Computed values

Ge2ScBiSeTe4 (#8); PET-OMat-S (machine-learned potential) (remark: doubtful: the cell and its end members may not have kept one structure); energy of mixing from Ge2Bi2SeTe4 and Ge2Sc2SeTe4 in the Cm structure: 10.60 meV/atom